Q: What does GGA-PBEsol give for Hf32CuC28S8 (No. 156)?
A: The net magnetic moment μ is 0.0 μB/atom.

Q: What does r²SCAN give for KLa6O9 (R-3m)?
A: The net magnetic moment μ is 0.0 μB/atom.

Q: What does r²SCAN give for Ba2RhPd (No. 8)?
A: The net magnetic moment μ is 0.0 μB/atom.

Task: estimate the r2SCANh result for Ag12Hg6SnGe6S23 (No. 1).
Answer: net magnetic moment μ 0.0 μB/atom

Task: estimate the r²SCAN result for ZnGa6Ge2S14 (No. 5).
Answer: net magnetic moment μ 0.0 μB/atom

Task: estimate the r2SCAN+U+rVV10 result for LiNi2AlO6 (No. 12).
Answer: net magnetic moment μ 0.0 μB/atom

Task: estimate the r²SCAN result for Nd3Si6N11 (No. 14) (remark: 4f moments left out).
Answer: net magnetic moment μ 0.0 μB/atom

Q: What does r²SCAN give for Y4Pt9Al24 (No. 38)?
A: The net magnetic moment μ is 0.0 μB/atom.